DFT results

| Compound | Space group | Functional | B0 [GPa] |
|---|---|---|---|
| monoclinic Au4Ag2Li3 | C2/m | PET-OMat-S (machine-learned potential) | 73 |
| rhombohedral CdB2GeO6 | R-3 | MACE-MPA-0 (machine-learned potential) | 136 |
| ZrPd2In | Fm-3m | WC | 156 |
| cubic LiLuNiSn | F-43m | PBEsol | 95 |